First-principles data

Within r²SCAN+U, Mn5Si3O12 [I41/a] (remark: the magnetic order is undecided) is found to have a total magnetic moment per atom of 1.15 Bohr magnetons per atom.

Within r²SCAN, ordered Mg0.25Zn0.75Te [P-43m, #215] is found to have a ρ of 5.08 g/cm³, an energy relative to competing phases of 16 meV per atom and an atomization energy per atom of 2.58 eV atom⁻¹.